Calculated properties

## ZnInGaO4 [R3m], Pb on Zn's site, ordered model, charge +2, no free-carrier scattering, 1e20 defects/cm³
HSE06 (partly with r²SCAN force constants) + T-matrix and Boltzmann transport results
remark: the same calculation in r2SCAN missed its lab check on dopants that give free carriers; the defect's scattering is probably a little low; the real, disordered material conducts heat much less well
average phonon-defect scattering rate at 0.5 THz due to force-constant changes only: 0.017 ns⁻¹
average phonon-defect scattering rate at 1 THz due to force-constant changes only: 0.27 ns⁻¹
average phonon-defect scattering rate at 1.5 THz due to force-constant changes only: 1.9 ns⁻¹
average phonon-defect scattering rate at 2 THz due to force-constant changes only: 7.0 ns⁻¹
average phonon-defect scattering rate at 3 THz due to force-constant changes only: 50 ns⁻¹
average phonon-defect scattering rate at 4 THz due to force-constant changes only: 32 ns⁻¹

## wurtzite ZnO [P6<sub>3</sub>mc, hexagonal], Mg<sub>i</sub>, charge state +2, free-carrier scattering neglected, defect concentration 1 × 10²⁰ cm⁻³
r²SCAN + T-matrix and Boltzmann transport results
remark: this method missed its lab check on dopants that give free carriers; the defect's scattering is probably a little low; rough, as an atom is too loosely held to be harmonic
average phonon-defect scattering rate at 1.5 THz due to force-constant changes only: 5.3 ns⁻¹
average phonon-defect scattering rate at 2 THz due to force-constant changes only: 19 ns⁻¹
average phonon-defect scattering rate at 3 THz due to force-constant changes only: 93 ns⁻¹
average phonon-defect scattering rate at 4 THz due to force-constant changes only: 100 ns⁻¹

## β-Si<sub>3</sub>N<sub>4</sub>, Zn<sub>i</sub>, electrically neutral, 1x10^20 defects/cc
PBEsol (partly with r²SCAN force constants) + T-matrix and Boltzmann transport results
remark: the same calculation in r2SCAN missed its lab check; this method makes the pure crystal's conductivity far too high; rough, as an atom is too loosely held to be harmonic
average phonon-defect scattering rate at 2 THz due to force-constant changes only: 1.0 ns⁻¹
average phonon-defect scattering rate at 3 THz due to force-constant changes only: 17 ns⁻¹
average phonon-defect scattering rate at 4 THz due to force-constant changes only: 13 ns⁻¹
average phonon-defect scattering rate at 6 THz due to force-constant changes only: 50 ns⁻¹
average phonon-defect scattering rate at 8 THz due to force-constant changes only: 100 ns⁻¹
average phonon-defect scattering rate at 12 THz due to force-constant changes only: 120 ns⁻¹

## c-BN, Fe<sub>B</sub>, charge state -2, 3 unpaired electrons, free-carrier scattering neglected, defect concentration 1 × 10²⁰ cm⁻³
PBEsol (partly with r²SCAN force constants) + T-matrix and Boltzmann transport results
remark: the same calculation in r2SCAN missed its lab check on dopants that give free carriers; the defect's scattering is probably a little low; leaves out scattering by the defect's spin or reorientation; from a small supercell, whose images affect the defect strongly
average phonon-defect scattering rate at 3 THz due to force-constant changes only: 0.17 ns⁻¹
average phonon-defect scattering rate at 4 THz due to force-constant changes only: 0.58 ns⁻¹
average phonon-defect scattering rate at 6 THz due to force-constant changes only: 3.6 ns⁻¹
average phonon-defect scattering rate at 8 THz due to force-constant changes only: 18 ns⁻¹
average phonon-defect scattering rate at 12 THz due to force-constant changes only: 250 ns⁻¹
average phonon-defect scattering rate at 16 THz due to force-constant changes only: 160 ns⁻¹